{"compound": "Zr₅C₄N", "space_group": "#71", "method": "BEEF-vdW", "DOS within ~0.2 eV of EF [states/eV per atom]": 0.174}
{"compound": "Ta₃TiC₄", "space_group": "#139", "method": "PET-OMAD-S (machine-learned potential)", "formation energy from the elements [eV per atom]": -0.80}